crystal	symmetry	case	theory	remark	result
Al₃GaTe₄ (aluminum gallium telluride)	Pm3̄m, #221	-	DFT (LDA)	-	K0 61 GPa
Co₆Zn₃Si₂Ge	Cmmm, #65	under biaxial strain of +1% in the (001) plane	SevenNet-0 (machine-learned potential)	without LO-TO splitting	ω_max(Γ) 347 cm-1
Zn₃S₂Se	R3m, #160	under biaxial strain of +1.5% in the (0001) plane	Stillinger-Weber (force field)	-	cell volume per atom 21.2 Å^3/atom
SrCaNb₂N₂O₄	I4mm, #107	-	PBEsol+DMFT	-	largest persistent d-electron local moment in the paramagnet 0.036 Bohr magnetons; max. d-shell μ_inst 1.453 Bohr magnetons